1. ordered Sr0.5Ca0.5GeN (space group P2_1/m), superlattice with 2/2 periodicity: vdW-DF3-opt1 formation energy -0.8 eV/atom
2. GeNiPdPt2Si (space group P3m1), superlattice with 3/3 periodicity: PBEsol volume 14 Å³/atom
3. NaAgCd2In2S6 (space group Pc), 2 + 2 superlattice: PET-OMat-S (machine-learned potential) volume 26 Å³/atom
4. Li2RbSeTeTl (space group P4mm), superlattice with 1/1 periodicity: MACE-MPA-0 (machine-learned potential) formation energy -0.9 eV/atom
5. ordered Mo0.5W0.5Pt2Co (space group Amm2), superlattice with 1/1 periodicity: SOGGA11 (remark: doubtful: it includes the strain energy of another functional's geometry) formation energy -0.2 eV/atom
6. La-Co-In-Bi compound LaCoIn2Bi (space group P4/mmm): HSE06 elastic constant C33 114.3 GPa, elastic constant C44 22.96 GPa, Poisson's ratio (Hill average) 0.328, longitudinal speed of sound in a polycrystal 3.503 km/s, transverse speed of sound in a polycrystal 1.773 km/s, elastic Debye temperature 201.1 K
7. Cs2BaSrSb2 (space group Pmma), 2 + 2 superlattice: mBJ mean electron effective mass 1.47 m_e
8. Ni-Hg-Ga compound NiHgGa (space group P4_2/mmc): r2SCAN density 10.46 g/cm³, mean distance to the nearest neighbour 2.575 Å, lattice constant a 4.347 Å, lattice constant c 5.527 Å, mean distance from Hg to its 10 nearest neighbours 2.812 Å
9. tin selenide Sn3Se (space group Pmm2): HSE06 density of states within about 0.4 eV of the Fermi level 0.338 states/eV per atom
10. Sc-Fe-Co-Al compound Sc2Fe2CoAl (space group C2/m): PET-OMat-S (machine-learned potential) elastic Debye temperature 422.7 K
11. copper thallium indium selenide Cu2TlInSe4 (space group I-4), superlattice with 1/1 periodicity: PBEsol formation energy -0.3 eV/atom
12. Sc-Co-Zn-Ga compound Sc4CoZnGa2 (space group R-3m): SevenNet-0 (machine-learned potential) bulk modulus 84 GPa
13. Mg-V-Ir-Zn compound MgVIrZn (space group F-43m): PBEsol+DMFT largest lasting moment of a d shell in the paramagnet 0.257 μB, largest instantaneous moment of a d shell 2.037 μB, mass enhancement of the quasiparticles 1.386
14. ordered IrSnSe0.5S0.5 (space group P-1), superlattice with 4/4 periodicity: HSE06 calculated band gap 1.1 eV
15. scandium zirconium phosphide ScZr3P2 (space group I4mm): PET-OMAD-S (machine-learned potential) shear modulus (Hill average) 63.83 GPa, Young's modulus (Hill average) 163.6 GPa, elastic constant C11 174.0 GPa, elastic constant C12 119.3 GPa, elastic constant C13 69.15 GPa, elastic constant C33 262.2 GPa
16. TiCoSi (space group Pnma): HSE06 volume 13 Å³/atom